Relaxed structures from a DFT study of Ge on Si's site at the perfect screw dislocation in Si (Fd-3m)

They can include metastable forms and reference structures, such as a clean host or a free molecule. Learned potentials proposed many of the starting structures, and made any amorphous part.

The defect in the dipole's cell (GeSi575), relaxed in r2SCAN:
576
Lattice="20.3435 -18.8596 1.9249 19.8426 18.8596 -1.9245 0 0 15.3992" pbc="T T T"
Si 28.89 9.815 -0.955
Si 13.284 8.965 -0.688
Si 26.655 9.074 -0.732
Si 13.279 6.61 -0.624
Si 24.412 13.009 -0.573
Si 17.763 5.876 -0.459
Si 24.437 5.927 -0.53
Si 19.973 9.04 -0.491
Si 15.504 9.77 -0.55
Si 22.195 9.845 -0.533
Si 15.505 12.128 -0.517
Si 22.188 12.203 -0.483
Si 19.981 6.683 -0.448
Si 17.722 12.933 -0.442
Si 17.791 3.522 -0.319
Si 17.701 15.288 -0.312
Si 19.912 16.104 -0.29
Si 13.57 -0.453 0.049
Si 15.734 0.364 -0.028
Si 39.062 0.386 0.01
Si 19.851 18.456 -0.044
Si 5.596 0.442 0.081
Si 28.782 0.532 0.288
Si 24.645 -3.504 0.396
Si 13.504 -2.812 0.359
Si 5.487 2.786 0.358
Si 34.526 3.471 0.388
Si 26.865 -2.696 0.539
Si 32.308 2.646 0.52
Si 11.319 -3.702 0.643
Si 7.718 3.509 0.608
Si 11.306 -6.021 0.718
Si 7.711 5.884 0.704
Si 29.144 -6.67 0.839
Si 30.012 6.676 0.852
Si 30.02 9.034 0.924
Si 9.055 -6.686 1.044
Si 9.926 9.017 0.971
Si 9.926 6.653 1.05
Si 31.359 -5.901 1.186
Si 27.761 6.006 1.174
Si 12.161 9.761 1.193
Si 25.546 9.85 1.241
Si 31.352 -3.526 1.282
Si 27.743 3.687 1.253
Si 14.409 5.845 1.347
Si 25.545 12.214 1.302
Si 6.763 -2.664 1.379
Si 12.204 2.678 1.35
Si 16.632 6.644 1.441
Si 23.323 6.708 1.406
Si 16.626 9.001 1.391
Si 23.318 9.065 1.374
Si 18.847 9.806 1.434
Si 14.38 12.912 1.395
Si 4.544 -3.487 1.501
Si 33.584 -2.804 1.531
Si 25.561 2.795 1.533
Si 14.425 3.487 1.493
Si 21.104 5.904 1.484
Si 18.838 12.162 1.477
Si 21.056 12.968 1.466
Si 10.285 -0.549 1.602
Si 18.915 2.736 1.639
Si 21.126 3.547 1.616
Si 21.029 15.322 1.606
Si 33.473 -0.458 1.807
Si 25.498 0.435 1.841
Si 23.334 -0.382 1.918
Si 2.198 0.417 1.907
Si 12.404 0.354 1.883
Si 18.988 0.385 1.905
Si 35.698 0.359 1.909
Si 16.781 -0.431 1.955
Si 6.676 -0.339 2.028
Si 19.163 -16.122 2.182
Si 21.372 -15.305 2.203
Si 21.278 -3.54 2.209
Si 16.831 -2.784 2.186
Si 21.349 -12.95 2.333
Si 19.088 -6.7 2.338
Si 21.307 -5.894 2.349
Si 14.619 -3.589 2.29
Si 23.488 -2.724 2.256
Si 35.656 2.703 2.263
Si 4.363 3.575 2.285
Si 16.882 -12.22 2.372
Si 23.567 -12.147 2.408
Si 16.875 -9.862 2.423
Si 23.566 -9.789 2.44
Si 19.097 -9.057 2.381
Si 14.632 -5.944 2.42
Si 14.659 -13.025 2.464
Si 25.79 -6.627 2.514
Si 10.154 -2.773 2.511
Si 12.413 -9.09 2.622
Si 25.786 -8.982 2.578
Si 12.417 -6.742 2.63
Si 28.04 -3.495 2.584
Si 31.153 3.481 2.561
Si 28.028 -5.863 2.703
Si 8.814 2.868 2.655
Si 31.151 5.847 2.697
Si 28.801 0.561 2.809
Si 8.71 0.562 2.931
Si 28.891 9.832 2.903
Si 7.934 -5.867 3.036
Si 11.059 5.85 3.044
Si 32.508 -6.748 3.11
Si 28.904 2.866 3.087
Si 26.661 9.075 3.146
Si 7.946 -3.498 3.154
Si 30.248 -2.772 3.228
Si 11.061 3.483 3.183
Si 13.283 6.635 3.231
Si 26.66 6.717 3.16
Si 13.277 8.998 3.168
Si 24.437 5.933 3.33
Si 15.504 9.78 3.3
Si 22.192 9.838 3.314
Si 15.498 12.136 3.331
Si 24.408 12.999 3.266
Si 34.712 -3.592 3.449
Si 17.756 5.868 3.389
Si 19.976 6.677 3.398
Si 19.97 9.033 3.356
Si 22.187 12.195 3.364
Si 17.716 12.941 3.409
Si 3.395 -2.718 3.483
Si 15.564 2.698 3.475
Si 17.779 3.512 3.526
Si 24.452 3.578 3.457
Si 17.693 15.297 3.541
Si 36.924 -2.786 3.552
Si 22.242 2.767 3.564
Si 19.905 16.108 3.564
Si 26.767 -0.341 3.713
Si 3.242 -0.378 3.821
Si 36.874 -0.432 3.783
Si 15.605 0.356 3.829
Si 22.29 0.417 3.832
Si 39.081 0.384 3.834
Si 19.832 18.458 3.829
Si 13.38 -0.459 3.93
Si 20.101 -0.403 3.859
Si 5.407 0.437 3.899
Si 32.497 0.355 3.856
Si 22.497 -16.093 4.101
Si 18.031 -15.345 4.138
Si 17.951 -3.57 4.126
Si 20.162 -2.754 4.105
Si 30.379 -0.549 4.137
Si 24.636 -3.487 4.243
Si 13.49 -2.804 4.208
Si 5.474 2.795 4.21
Si 18.007 -12.989 4.276
Si 24.688 -12.93 4.335
Si 20.228 -12.18 4.267
Si 20.221 -9.822 4.308
Si 15.755 -6.727 4.332
Si 22.438 -6.658 4.299
Si 17.973 -5.924 4.257
Si 34.519 3.486 4.251
Si 13.538 -12.243 4.435
Si 15.757 -9.084 4.364
Si 22.443 -9.017 4.35
Si 24.661 -5.85 4.395
Si 26.855 -2.666 4.361
Si 32.297 2.68 4.393
Si 26.911 -12.149 4.507
Si 13.538 -9.889 4.5
Si 26.911 -9.794 4.519
Si 11.258 -3.526 4.458
Si 7.659 3.686 4.495
Si 11.265 -5.901 4.555
Si 7.67 6.005 4.569
Si 29.147 -6.684 4.694
Si 30.018 6.652 4.688
Si 29.14 -9.043 4.767
Si 9.93 9.026 4.823
Si 30.019 9.016 4.765
Si 9.05 -6.665 4.903
Si 9.923 6.668 4.896
Si 31.4 -6.022 5.02
Si 27.803 5.885 5.036
Si 31.412 -3.703 5.095
Si 27.81 3.51 5.132
Si 12.159 9.777 5.07
Si 25.53 9.874 5.09
Si 6.772 -2.696 5.199
Si 12.214 2.649 5.228
Si 14.409 5.832 5.195
Si 16.627 8.999 5.239
Si 23.312 9.067 5.226
Si 25.53 12.227 5.155
Si 4.551 -3.503 5.338
Si 14.433 3.47 5.346
Si 21.095 5.907 5.333
Si 16.631 6.64 5.291
Si 23.313 6.71 5.258
Si 18.849 9.805 5.281
Si 18.843 12.163 5.322
Si 14.383 12.911 5.253
Si 21.063 12.971 5.313
Si 33.597 -2.813 5.379
Si 25.578 2.787 5.381
Si 8.691 0.532 5.452
Si 18.905 2.736 5.485
Si 21.115 3.552 5.463
Si 21.039 15.328 5.451
Si 33.663 -0.454 5.689
Si 6.572 -0.372 5.732
Si 18.967 0.384 5.731
Si 25.688 0.442 5.659
Si 16.778 -0.435 5.758
Si 23.463 -0.373 5.76
Si 2.196 0.415 5.805
Si 35.828 0.361 5.767
Si 12.301 0.324 5.877
Si 19.165 -16.125 6.025
Si 21.377 -15.314 6.047
Si 16.824 -2.785 6.026
Si 14.614 -3.595 6.135
Si 21.289 -3.53 6.063
Si 23.505 -2.716 6.114
Si 35.675 2.701 6.106
Si 4.359 3.574 6.14
Si 21.354 -12.958 6.18
Si 16.883 -12.213 6.225
Si 19.099 -9.051 6.233
Si 19.093 -6.694 6.192
Si 21.313 -5.887 6.201
Si 14.661 -13.016 6.324
Si 23.573 -12.154 6.258
Si 16.878 -9.855 6.275
Si 23.566 -9.798 6.289
Si 14.631 -5.949 6.26
Si 12.407 -9.09 6.444
Si 25.792 -9.015 6.421
Si 12.408 -6.733 6.431
Si 25.786 -6.653 6.358
Si 28.008 -3.501 6.406
Si 8.822 2.755 6.361
Si 31.122 3.482 6.433
Si 28.01 -5.867 6.546
Si 10.164 -2.883 6.504
Si 31.134 5.852 6.554
Si 30.359 -0.58 6.657
Si 28.889 9.817 6.743
Si 10.267 -0.577 6.781
Si 7.917 -5.86 6.895
Si 30.256 -2.886 6.934
Si 11.042 5.846 6.886
Si 32.503 -6.728 7.007
Si 7.915 -3.495 7.033
Si 11.03 3.478 7.005
Si 26.651 6.726 6.96
Si 13.284 8.965 7.011
Si 26.655 9.075 6.967
Si 28.914 2.757 7.079
Si 13.279 6.61 7.075
Si 15.504 9.772 7.149
Si 24.411 13.01 7.127
Si 17.762 5.876 7.241
Si 24.437 5.927 7.17
Si 19.973 9.04 7.209
Si 22.194 9.845 7.167
Si 15.504 12.129 7.181
Si 22.188 12.203 7.217
Si 34.71 -3.596 7.302
Si 3.414 -2.72 7.325
Si 15.58 2.706 7.334
Si 24.446 3.572 7.298
Si 19.981 6.683 7.252
Si 17.722 12.933 7.257
Si 36.919 -2.784 7.413
Si 22.235 2.767 7.402
Si 17.79 3.522 7.38
Si 17.701 15.288 7.387
Si 19.912 16.104 7.409
Si 32.393 0.321 7.561
Si 22.287 0.414 7.634
Si 13.57 -0.453 7.749
Si 3.372 -0.376 7.679
Si 20.081 -0.403 7.685
Si 26.665 -0.371 7.706
Si 36.873 -0.434 7.681
Si 15.734 0.364 7.671
Si 39.063 0.386 7.708
Si 19.851 18.456 7.655
Si 5.596 0.442 7.78
Si 22.491 -16.091 7.961
Si 18.042 -15.339 7.983
Si 17.942 -3.565 7.973
Si 20.154 -2.753 7.95
Si 28.784 0.533 7.985
Si 18.014 -12.985 8.123
Si 20.232 -12.179 8.112
Si 22.437 -6.663 8.149
Si 17.965 -5.921 8.106
Si 24.644 -3.505 8.096
Si 13.504 -2.812 8.059
Si 5.487 2.786 8.058
Si 34.525 3.47 8.089
Si 24.69 -12.93 8.195
Si 20.223 -9.824 8.156
Si 15.751 -9.082 8.215
Si 22.444 -9.02 8.198
Si 15.746 -6.725 8.183
Si 24.66 -5.863 8.242
Si 26.865 -2.696 8.239
Si 32.305 2.648 8.207
Si 13.524 -12.231 8.288
Si 13.523 -9.866 8.348
Si 11.319 -3.702 8.343
Si 7.719 3.509 8.307
Si 26.905 -12.129 8.405
Si 26.908 -9.778 8.397
Si 11.306 -6.021 8.418
Si 7.711 5.884 8.403
Si 29.144 -6.671 8.539
Si 30.013 6.675 8.544
Si 29.144 -9.035 8.618
Si 30.02 9.033 8.619
Si 9.054 -6.684 8.743
Si 9.926 9.017 8.671
Si 9.926 6.653 8.75
Si 31.359 -5.902 8.886
Si 27.744 3.685 8.943
Si 27.762 6.005 8.871
Si 12.161 9.76 8.892
Si 25.545 9.85 8.941
Si 31.351 -3.528 8.981
Si 14.409 5.845 9.047
Si 25.544 12.214 9.002
Si 6.763 -2.664 9.079
Si 12.204 2.678 9.05
Si 16.632 6.645 9.14
Si 23.323 6.708 9.106
Si 16.626 9.001 9.091
Si 23.318 9.065 9.074
Si 18.846 9.806 9.133
Si 14.381 12.91 9.094
Si 4.544 -3.487 9.201
Si 33.585 -2.81 9.228
Si 25.561 2.795 9.228
Si 14.425 3.487 9.193
Si 21.103 5.904 9.183
Si 18.838 12.162 9.177
Si 21.056 12.968 9.166
Si 10.285 -0.549 9.302
Si 18.915 2.736 9.339
Si 21.126 3.547 9.316
Si 21.028 15.322 9.306
Si 33.477 -0.467 9.502
Si 25.499 0.436 9.54
Si 23.335 -0.382 9.617
Si 2.198 0.416 9.606
Si 12.404 0.354 9.583
Si 18.988 0.385 9.604
Si 35.7 0.358 9.609
Si 16.781 -0.431 9.654
Si 6.676 -0.339 9.727
Si 19.162 -16.122 9.877
Si 21.372 -15.305 9.9
Si 21.278 -3.54 9.908
Si 16.831 -2.784 9.886
Si 21.349 -12.95 10.032
Si 19.088 -6.701 10.038
Si 21.306 -5.894 10.049
Si 14.619 -3.589 9.989
Si 23.488 -2.724 9.955
Si 35.664 2.704 9.96
Si 4.362 3.575 9.984
Si 16.882 -12.22 10.072
Si 23.567 -12.148 10.107
Si 16.875 -9.862 10.123
Si 23.566 -9.79 10.14
Si 19.097 -9.057 10.08
Si 14.631 -5.944 10.119
Si 14.658 -13.026 10.162
Si 25.789 -6.629 10.214
Si 10.154 -2.773 10.211
Si 31.135 3.49 10.232
Si 12.413 -9.09 10.322
Si 25.785 -8.984 10.278
Si 12.417 -6.742 10.329
Si 28.038 -3.499 10.283
Si 28.026 -5.865 10.402
Si 8.813 2.868 10.355
Si 31.15 5.85 10.391
Si 28.804 0.561 10.506
Si 8.71 0.562 10.631
Si 28.892 9.829 10.601
Si 7.934 -5.866 10.736
Si 11.059 5.85 10.744
Si 32.508 -6.749 10.809
Si 28.899 2.867 10.78
Si 26.662 9.074 10.845
Si 7.946 -3.497 10.854
Si 30.244 -2.777 10.928
Si 11.061 3.483 10.883
Si 13.283 6.635 10.931
Si 26.661 6.716 10.858
Si 13.277 8.997 10.868
Si 24.438 5.932 11.029
Si 15.504 9.78 11
Si 22.192 9.838 11.014
Si 15.498 12.136 11.032
Si 24.408 12.999 10.965
Si 34.713 -3.594 11.148
Si 17.756 5.869 11.088
Si 19.976 6.677 11.097
Si 19.97 9.033 11.056
Si 22.187 12.195 11.064
Si 17.716 12.94 11.109
Si 3.394 -2.718 11.183
Si 15.564 2.698 11.175
Si 17.78 3.512 11.226
Si 24.454 3.577 11.154
Si 17.693 15.296 11.242
Si 36.925 -2.787 11.252
Si 22.244 2.768 11.263
Si 19.905 16.108 11.264
Si 26.769 -0.34 11.411
Si 3.242 -0.378 11.521
Si 36.875 -0.433 11.482
Si 15.606 0.356 11.529
Si 22.291 0.417 11.531
Si 39.082 0.384 11.534
Si 19.832 18.458 11.53
Si 13.38 -0.459 11.63
Si 20.101 -0.402 11.558
Si 32.501 0.318 11.553
Si 5.407 0.437 11.599
Si 22.496 -16.093 11.8
Si 18.037 -15.345 11.835
Si 17.951 -3.569 11.826
Si 20.162 -2.754 11.804
Si 30.374 -0.557 11.836
Si 24.636 -3.487 11.942
Si 13.49 -2.804 11.908
Si 5.473 2.795 11.909
Si 34.554 3.499 11.95
Si 18.009 -12.988 11.975
Si 24.688 -12.931 12.035
Si 20.229 -12.179 11.966
Si 20.222 -9.822 12.007
Si 22.444 -9.017 12.05
Si 15.755 -6.727 12.031
Si 22.438 -6.658 11.998
Si 17.973 -5.924 11.956
Si 13.539 -12.244 12.133
Si 15.757 -9.084 12.064
Si 24.661 -5.849 12.094
Si 26.856 -2.666 12.06
Ge 32.297 2.68 12.103
Si 26.911 -12.149 12.206
Si 13.538 -9.89 12.2
Si 26.911 -9.795 12.219
Si 11.258 -3.527 12.157
Si 7.658 3.686 12.194
Si 11.266 -5.901 12.254
Si 7.67 6.005 12.269
Si 29.147 -6.685 12.393
Si 30.018 6.651 12.387
Si 29.14 -9.043 12.466
Si 9.93 9.026 12.523
Si 30.019 9.014 12.464
Si 9.05 -6.667 12.602
Si 9.922 6.668 12.596
Si 31.4 -6.023 12.72
Si 27.803 5.885 12.735
Si 31.412 -3.704 12.795
Si 27.811 3.51 12.831
Si 12.159 9.776 12.77
Si 25.531 9.873 12.789
Si 6.772 -2.696 12.899
Si 12.214 2.649 12.928
Si 14.409 5.832 12.894
Si 16.627 8.999 12.939
Si 23.312 9.067 12.925
Si 25.531 12.226 12.855
Si 4.551 -3.503 13.038
Si 14.433 3.469 13.046
Si 21.096 5.907 13.032
Si 16.631 6.64 12.99
Si 23.314 6.71 12.957
Si 18.849 9.805 12.981
Si 18.843 12.162 13.022
Si 14.383 12.909 12.956
Si 21.063 12.971 13.013
Si 33.6 -2.82 13.082
Si 25.579 2.786 13.08
Si 8.691 0.532 13.152
Si 18.906 2.736 13.184
Si 21.117 3.552 13.163
Si 21.039 15.328 13.151
Si 33.667 -0.463 13.392
Si 6.572 -0.372 13.432
Si 18.968 0.385 13.43
Si 25.689 0.442 13.358
Si 16.778 -0.435 13.457
Si 23.464 -0.373 13.459
Si 2.196 0.415 13.506
Si 35.829 0.36 13.466
Si 12.301 0.323 13.576
Si 19.168 -16.125 13.724
Si 21.379 -15.314 13.747
Si 16.824 -2.785 13.726
Si 14.614 -3.595 13.834
Si 21.29 -3.529 13.763
Si 23.506 -2.715 13.814
Si 35.685 2.701 13.809
Si 4.359 3.574 13.84
Si 21.355 -12.958 13.88
Si 16.888 -12.207 13.925
Si 19.102 -9.048 13.933
Si 19.094 -6.692 13.891
Si 21.314 -5.885 13.901
Si 14.668 -13.008 14.023
Si 23.573 -12.154 13.957
Si 16.881 -9.851 13.975
Si 23.566 -9.798 13.989
Si 14.631 -5.949 13.96
Si 12.407 -9.091 14.143
Si 25.793 -9.015 14.121
Si 12.408 -6.733 14.131
Si 25.786 -6.652 14.057
Si 28.009 -3.5 14.105
Si 8.822 2.755 14.061
Si 28.011 -5.867 14.245
Si 10.164 -2.883 14.204
Si 31.105 3.497 14.172
Si 31.132 5.862 14.26
Si 30.358 -0.578 14.357
Si 10.267 -0.578 14.48
Si 7.917 -5.862 14.594
Si 30.257 -2.884 14.634
Si 11.042 5.846 14.586
Si 32.503 -6.728 14.708
Si 7.916 -3.497 14.733
Si 11.03 3.478 14.705
Si 26.652 6.726 14.66
Si 28.903 2.759 14.787
Si 34.711 -3.598 15.007
Si 3.414 -2.72 15.025
Si 15.581 2.706 15.033
Si 24.449 3.572 14.999
Si 36.919 -2.784 15.113
Si 22.237 2.767 15.103
Si 32.393 0.322 15.258
Si 22.288 0.414 15.334
Si 3.372 -0.376 15.379
Si 20.081 -0.403 15.384
Si 26.664 -0.372 15.406
Si 36.872 -0.434 15.381
Si 20.154 -2.753 15.65
Si 22.49 -16.091 15.661
Si 18.049 -15.339 15.686
Si 17.942 -3.564 15.672
Si 18.016 -12.985 15.823
Si 20.233 -12.178 15.813
Si 22.438 -6.662 15.848
Si 17.966 -5.92 15.806
Si 24.69 -12.929 15.894
Si 20.224 -9.823 15.856
Si 15.752 -9.081 15.915
Si 22.445 -9.019 15.898
Si 15.746 -6.724 15.883
Si 24.661 -5.862 15.942
Si 13.526 -12.23 15.988
Si 13.524 -9.866 16.048
Si 26.905 -12.128 16.105
Si 26.909 -9.778 16.097
Si 29.144 -9.034 16.318
